Calculated properties

## one Cu atom on free-standing pristine monolayer WSe2 in the 1H phase, under 6% biaxial tension, at the site where it adsorbs
r²SCAN+rVV10 results
remark: this method missed its lab check
normal distance to the central plane of the 2D layer: 2.61 angstrom